* amorphous InZnO_x (In/Zn = 2/1), In atom (with a share of the trapped electrons; neighbours O at 2.13, 2.13, 2.15 and 2.53 Å; nearest metal In at 2.84 Å; 2.26 Å from the defect) at an O vacancy holding one H (charge -1; as H on metal; the missing O was bonded to 4 In; nearest metals In at 2.0 Å, In at 2.2 Å, In at 2.3 Å, In at 2.6 Å and Zn at 3.5 Å): HSE06 on r2SCAN geometries (remark: such values missed their lab check, which had only other elements; a learned potential made the glass; it may ionize in a larger cell; metals trap two of the electrons, and in HSE06 such forms are almost never as stable as charge +1; the sign means little, as η is near 1) ¹¹⁵In quadrupolar coupling constant C_Q -193 MHz, quadrupolar asymmetry parameter ηQ 0.92
* C diffusion along the coincidence interface of Ir(111) with N-terminated wurtzite AlN(000-1), 4:3 heterointerface supercell, azimuthal angle 30°, misfit strain of 1% and 1% accommodated in AlN: RPBE (remark: the same calculation in r2SCAN missed its lab check; an idealized interface) relative stability of substitutional C (energy above the lowest-energy C state there) 0.72 eV, relative stability of the C interstitial (energy above the lowest-energy C state there) 0.00 eV
* β-Si3N4(0001) (NH2: 6.0 nm⁻², NH: 6.0 nm⁻²), band of the bend of NH bonded to two Si (mixed with the wag of CH2 bonded to C and Si; one mode per cell) at the reacting site after the step N-H* + Si(nPr)(OMe)3 → N-Si(nPr)(OMe)2* + MeOH, cell covering 1.5 square nanometres: rev-vdW-DF2 (remark: such values missed their lab check in r2SCAN+rVV10; the product may have lower forms) ν̃_harm 1202 1/cm
* the reaction SiHCl3* → SiHCl2* + Cl* on Si-terminated tetragonal MoSi2(112) precovered with 5.6 I per nm², 1.24 nm² cell: harmonic transition-state theory on RPBE//rev-vdW-DF2 (remark: the surface itself rearranges; the barrier may be too high, as the path starts above the reactants' lowest state; the layer rearranges into a higher form than its reference, and a lower one may exist; the search may have missed a lower arrangement of the layer; the reactant is unbound in this method, so this means little) base-10 logarithm of the forward reaction rate constant in s⁻¹ at 200 °C -18.2, base-10 logarithm of the forward reaction rate constant in s⁻¹ at 300 °C -13.0, base-10 logarithm of the forward reaction rate constant in s⁻¹ at 400 °C -9.3
* Zn2SnO4 (P4122):Cl_O 3.12%, 1.5×10²¹ cm⁻³, neutral dopants in a periodic cell, adjacent to 3 Zn and 1 Sn, pure-host r2SCAN lattice, point group 1 at the site, spin-orbit coupling excluded: LAK on r2SCAN geometries (remark: not checked against measurements) EF − E_CBM 1.343 eV
* gas-phase dissociative ionization e⁻ + MoO2(NMe2) → MoO2 + NMe2⁺ (rearranged) + 2 e⁻: B2GP-PLYP-D3(BJ)//ωB97X-D3(BJ) (remark: not checked against measurements) thermodynamic energy threshold E_thr at 0 K 9.74 eV
* reactant-side complex (gas-phase protolysis, NbI5 + H2O2 → Nb(OOH)I4 + HI), multiplicity: singlet: ωB97X-D3(BJ) r(H–I) for the bond made in the reaction 2.55 Å, H-I MBO (bond formed on reaction) 0.09
* germanium (111), monolayer hydrogen-terminated (one H per top Ge atom), after 7.2 H per nm² are replaced by chlorine, reaction H(surface) + HCl(g) → Cl(surface) + H2(g), simulation cell with a 1.25 nm² cross-section parallel to the surface: rev-vdW-DF2//r2SCAN+rVV10 (remark: r2SCAN+rVV10 missed its lab check on metals) mean reaction energy between zero coverage and this coverage -0.65 eV, average reaction energy from 4.8 per nm² to this coverage -0.55 eV
* the reaction Si2H6* + Cl* → SiH3SiH2* + HCl* on Si-terminated MnP-type RhSi(011) (axes b < a < c) precovered with 8.8 Cl per nm², 1.58 nm² cell: RPBE//rev-vdW-DF2 (remark: an adsorbed state may be short-lived; DFT didn't follow the whole path) transition-state energy relative to the separately adsorbed products 1.11 eV
* 4H-silicon carbide, substitutional vanadium on the silicon site next to substitutional scandium on the silicon site, 4H, q = +1, S = 1/2, Si(k)–Si(k) sites, approx. C1 symmetry: DD-PBE0 on HSE06 geometries total spin population on the C atoms 0.86 electrons, total spin population on the Sc atoms 0.10 electrons, total spin population on the Si atoms 0.04 electrons, total spin population on the V atoms -0.01 electrons
* adsorbate-free Ta(110), intact adsorbed pyridine, 0.81 nm⁻² coverage: r2SCAN on r2SCAN+rVV10 geometries WF after adsorption 4.11 eV
* CH3COOH/InAs(110) (clean surface), 0.64 intact molecules per nm²: ωB97M-V//r2SCAN+rVV10 (remark: the same calculation in r2SCAN+rVV10 missed its lab check) Ead (negative values indicate attraction to the surface) -1.04 eV
* monoclinic zirconia, point defect Pb_Zr, N↑ − N↓ equivalent to 1 μB at q = -1 and 0 μB at q = -2: HSE (remark: one charge is never the lowest (negative U); such barriers missed their lab check, and real ones can be far lower) classical thermal barrier for electron capture from the 1D configuration-coordinate model, starting charge state -1 0.51 eV, Eb (Marcus), electron capture, q = -1 0.50 eV
* amorphous InGaO_x (In/Ga = 1/2), O atom (bonded to 2 In and 2 Ga; 2.71 Å from the defect) at interstitial H (charge +1; as a hydroxyl; nearest metals Ga at 2.4 Å, Ga at 2.4 Å, Ga at 3.0 Å, Ga at 3.1 Å and In at 3.4 Å): HSE06 on r2SCAN geometries (remark: such values missed their lab check; a learned potential made the glass) ¹⁷O C_Q -2.13 MHz
* single Zn adatom at a close-packed step on the Ag(100) surface: transition-state theory on PBEsol with r2SCAN+rVV10's prefactor (remark: the same calculation in r2SCAN+rVV10 missed its lab check on barriers) single-path rate of adatom descent at the step via the hopping mechanism at 25 °C 32000 s⁻¹, single-path rate of adatom descent at the step via the hopping mechanism at 100 °C 1.4e+06 s⁻¹, single-path rate of adatom descent at the step via the hopping mechanism at 250 °C 1.1e+08 s⁻¹, single-path rate of adatom descent at the step via the hopping mechanism at 400 °C 1.2e+09 s⁻¹
* the reaction Ir(EtCp)(cod)* → Ir(cyclo[CCH2CH2CHCHCH2CH2CH])(EtCp)* + H* on Ir(211) precovered with 7.7 O per nm², 1.82 nm² cell, cod: 1,5-cyclooctadiene: optB88-vdW//rev-vdW-DF2 (remark: the same calculation in rev-vdW-DF2 missed its lab check on clean surfaces' barriers; the barrier may be too high, as the path starts above the reactants' lowest state) ETS − EIS, with the adsorbed reactant as initial state 2.25 eV
* reactant complex of the gas-phase oxidative addition Cu(acac) + Si2H6 → Cu(SiH3)2(acac), singlet; acac: acetylacetonate: PW6B95-D3(BJ)//ωB97X-D3(BJ) (remark: not checked against measurements) enthalpy relative to the separated reactants at 298 K -87.8 kJ/mol
* α-In2Se3-type monolayer of GaInSe2Te with Se-Ga-Te-In-Se stacking from the bottom, polar form with its fourfold metal at the bottom, uniform polarization reversal at fixed lattice: GGA-PBEsol (remark: not checked against measurements; rough, as the gap is nearly or fully closed; the gap closes away from the polar form, so it's sensitive to the k-mesh) switching barrier, polar → reversed form 214.36 meV per 5-atom cell, switching barrier, reversed → polar form 5.56 meV per 5-atom cell
* In-Ga-Zn oxide (amorphous, 5:1:6 metal atomic ratio), In atom (with a share of the trapped electrons; neighbours O at 2.08, 2.16 and 2.55 Å; nearest metal Zn at 2.50 Å; 3.32 Å from the defect) at an O vacancy holding one H (charge -1; as H on metal; the missing O was bonded to 3 In and 1 Zn; nearest metals Zn at 1.7 Å, In at 1.9 Å, In at 2.7 Å, Zn at 3.1 Å and In at 3.2 Å): LAK ΔSCF on r2SCAN geometries (remark: not checked against measurements; a learned potential made the glass; metals trap two of the electrons, and in HSE06 such forms are almost never as stable as charge +1; without the cell's charged background, about 0.2 eV higher per unit of positive charge) ΔEB(In 3d) with respect to the pristine-film In average -0.01 eV
* Ga vacancy with 2 extra H atoms near the Al2O3/GaN(0001) interface, 3.4 Å inside GaN from interface 1, Al2O3/GaN on the (0001) Ga face: HSE (remark: one site in one model; includes a wider rearrangement of the stack; an unsure charge correction; this method missed its lab check) energy of the +5/+3 transition level relative to the valence-band edge of GaN 0.43 eV
* clean (0001)-oriented α-Al2O3 surface, C atom (bonded to 2 C and 2 Co) of intact adsorbed dicobalt hexacarbonyl tert-butylacetylene, 0.73 nm⁻² coverage: r2SCAN+rVV10 (remark: a bond of the surface opens) smallest bonded C–C distance 1.36 Å, d_max(C–C) 1.50 Å, d_min(C–Co) 1.90 Å, max. C-Co bond distance 2.05 Å, Δz above the uppermost heavy atom of the adsorbate-free surface 3.8 Å
* product complex of the vapor-phase ligand redistribution MoO2(CH3)Cl + Al(CH3)3 → MoO2(CH3)2 + Al(CH3)2Cl, multiplicity: singlet: PBE0-D3(BJ)//ωB97X-D3(BJ) (remark: not checked against measurements) enthalpy relative to the separated reactants at 298 K -155.2 kJ/mol
* bare Ru(0001), band of the skeletal bend at C bonded to O and W (mixed with the skeletal bend at W bonded to five C and four Ru; the higher in wavenumber of 2 such; 5 modes per cell) at the reacting site after the step W(CO)6 → W(CO)5* + CO*, 1.0 nm² cell: r2SCAN+rVV10 (remark: not checked against measurements; the product may have lower forms) surface-normal component of the infrared intensity per cell 26 km/mol
* monoclinic hafnium oxide (P21/c), Ta_Hf–Sr_Hf complex, charge -2, spin 1/2, about C1 symmetry, nucleus: Hf with 7 O at 2.07 to 2.26 Å, 3.41 Å from the atom with the most spin: HSE (remark: hardly checked against measurements for such a metal; the isotropic part lacks core polarization) principal component of A(¹⁷⁷Hf) with the smallest absolute value 7.67 MHz, ¹⁷⁷Hf principal hyperfine coupling constant (middle by magnitude) 7.78 MHz, largest-magnitude principal value of the ¹⁷⁷Hf hyperfine tensor 8.60 MHz